| Crystal | Method | Calculated smallest direct gap [eV] | experiment |
|---|---|---|---|
| chalcopyrite AgAlS2 | HSE06 | 3.181 | band gap = 3.13 eV (chalcopyrite) |